Calculated properties

formula, system, functional, remark, Hf-177 isotropic HFCC [MHz], ¹⁷⁷Hf anisotropic hyperfine parameter b (A∥ = a + 2b) [MHz]
m-hafnium dioxide, "nitrogen-carbon pair (NO–CO), charge 0, spin 1/2, on the O site with 4 Hf at a mean 2.20 Å and the O site with 3 Hf at a mean 2.08 Å, about C1 symmetry, nucleus: Hf with 6 O at 2.07 to 2.19 Å and 1 N at 2.35 Å, 2.99 Å from the atom with the most spin", DFT-HSE06, this charge is never the stable one; the isotropic part lacks core polarization, 36.9, 3.41